Computed values

| Crystal | Symmetry | System | Functional | Remark | Result |
|---|---|---|---|---|---|
| Si(111), with one H on each top Si atom | - | band of the antisymmetric Hf-Cl stretch of Cl bonded to Hf (2 modes per cell) at the reacting site after the step Si-H* + HfCl4 → Si-HfCl3* + HCl, 1.2 nm² cell | rev-vdW-DF2 | the product may have lower forms | harmonic wavenumber (intensity-weighted mean) 388 cm-1 |
| diamond-cubic Ge | Fd-3m | Sb on Ge's site next to interstitial H, at the measured lattice, charge 0, C3v symmetry, local vibrational mode: the highest of 2, mainly a stretch of Ge-H | RPBE | the cell may be too small | harmonic wavenumber (64-site cell, one k-point) 1628 cm-1 |